amorphous oxide with a metal composition of In:Ga:Zn = 3:1:2, Zn atom (bonded to 4 O; 3.92 Å from the defect) at interstitial H (charge -1; as a hydroxyl; nearest metals In at 2.3 Å, In at 2.4 Å, In at 2.4 Å, In at 2.8 Å and In at 2.9 Å) / DFT-r2SCAN (remark: such values missed their lab check; a learned potential made the glass; it may ionize in a larger cell; metals trap two of the electrons, and in HSE06 such forms are almost never as stable as charge +1) / quadrupole coupling C_Q of ⁶⁷Zn -20.1 MHz / field-gradient asymmetry η 0.79
Sn_5 on clean tetragonal W2N(001) (β-Mo2N structure), lowest form found, unreacted with the surface / DFT-PBEsol (remark: the same calculation in r2SCAN+rVV10 missed its lab check; the program warned about an electronic state; the surface is metastable, as it has a lower form; the flat form isn't level) / binding energy per atom against free atoms (positive if bound) 4.71 eV
Sc-doped m-ZrO2 (P21/c), 12.5 cat% Sc, with 3.12% compensating O vacancies, stress-free, one quasi-random Zr28Sc4O62 cell / HSE06 on r2SCAN+rVV10 geometries (remark: not checked against measurements; the polar phase is strongly distorted) / energy relative to the polar Pca21 phase -56.8 meV per formula unit
PCl3 on bare C54-phase TiSi2(001), coverage 0.64 per nm², intact / optB88-vdW (remark: the thin slab distorts; the surface is metastable, as it has a lower form; at best metastable, as a reacted form is lower in r2SCAN+rVV10) / shortest bond from adsorbate P to surface Ti 2.45 Å